crystal, space group, system, theory, remark, average electron effective mass [m_0]
BaTa2As2O11, R-3m, +4.5% shear strain between [1-100] and [11-20], GGA-PBEsol, -, 0.60
Zn3SeTe2, C222, +1.5% biaxial strain in the (001) plane, r²SCAN, -, 0.08
Se, C2/c, (001) in-plane biaxial strain of -0.5%, r2SCAN+D3(BJ), -, 0.77
ScSn₂TaO₆, P4/mmm, -, LDA, -, 0.24
CdZn₂HgS₄, I4̄, -, r²SCAN, -, 0.15
MgPb₄SSe₄, I4/m, under an applied pressure of 6 GPa, BEEF-vdW, -, 0.22
Mg2CdZnTe4, C2, -, SCAN+rVV10, -, 0.15
Bi2OS2, P4/nmm, -, rVV10, -, 0.22
ordered Ta₁.₅Nb₀.₅O₅, Cm, (001) in-plane biaxial strain of -1.6%, vdW-DF-cx, -, 0.70
In₃GaSe₃S, Cm, (100) in-plane biaxial strain of +1%, LDA, -, 0.09
PbSnS₂, Amm2, "+2% (001) biaxial strain, out-of-plane dimension fixed", r2SCAN+rVV10, "doubtful: the k-points may have missed a band edge, or a crossing of bands", 0.23
Ba4Zn2PNAs2, Pm, -0.5% biaxial strain in the (001) plane, BLYP+D3(BJ), -, 0.33